| compound | symmetry | system | functional | remark | result |
|---|---|---|---|---|---|
| kotulskite (palladium monotelluride) | - | - | DFT-r2SCAN | - | elastic modulus C13 78.02 GPa; elastic modulus C33 150.0 GPa; elastic modulus C44 15.43 GPa; ν_H 0.414; polycrystalline longitudinal sound velocity 3.826 km s⁻¹; v_t (polycrystal) 1.466 km s⁻¹ |
| cubic TiMnCoGa | F4̄3m, no. 216 | -1.6% isotropic strain within the (001) plane | mTASK | - | electronic DOS in a window of about ±0.2 eV centered on the Fermi energy 0.410 states/eV per atom; average band velocity magnitude at E_F 3.304 10⁵ m/s; spin polarization around the Fermi energy -4.73 %; largest atomic spin magnetic moment 3.883 μB |
| Os2Al3Ga | C2 | - | WC | - | computed smallest direct gap 0.914 eV |
| rhombohedral Y₅Sn₃N₈ | R3̄m, no. 166 | - | PET-MAD-S 1.6 (machine-learned potential) | - | elastic modulus C44 97.99 GPa; ν_H 0.183; polycrystalline longitudinal sound velocity 6.253 km s⁻¹; v_t (polycrystal) 3.893 km s⁻¹; Debye temperature Θ_D from the average sound velocity 525.9 K |
| Cd3Sn2Se2Te3 | C2/m | - | DFT-HSE06 | - | average volume per atom 27.9 Å³ per atom |
| orthorhombic aluminum selenide | Pna2₁, no. 33 | -1.6% [100] uniaxial strain | DFT-PBEsol | - | harmonic mean of the directional hole effective masses 0.321 m₀; E(ε) − E(0) 1.733 meV per atom; uniaxial stress (tension positive) -1.550 GPa |
| tetragonal CsHBr₂ | I4/mcm, no. 140 | - | DFT-HSE06 | - | average volume per atom 36.0 Å³ per atom |
| tetragonal CdZnO₂ | I4₁/amd, no. 141 | - | DFT-r2SCAN | - | lattice parameter a 4.580 angstrom; cell parameter along the c axis 8.828 angstrom; mass per unit volume 7.526 g/cm^3; average nearest-neighbor distance ⟨d_NN⟩ 2.096 angstrom; d_min(O–first shell) 2.030 angstrom; maximum distance from O to its first-shell neighbors 2.384 angstrom |
| cubic Rn | Im3̄m, no. 229 | - | r2SCAN+rVV10 | - | average volume per atom 64.0 Å³ per atom |
| trigonal ZrMoSi₂C₄ | P3m1, no. 156 | P3m1-ordered, unlike-pair fraction 40% | DFT-HSE06 | doubtful: the average over energy may be far from the value at the Fermi level itself, and can even change the other way | electronic DOS in a window of about ±0.4 eV centered on the Fermi energy 0.239 states/eV per atom |
| tetragonal CrPt₄Ni₃ | I4/mmm, no. 139 | -2.4% [001] uniaxial strain | DFT (LDA) | doubtful | average volume per atom 12.5 Å³ per atom |
| KNbO3 | P4mm | +2% biaxial strain in the (110) plane, other dimensions held | DFT-HSE06 | doubtful | electron effective mass m* 0.44 m₀ |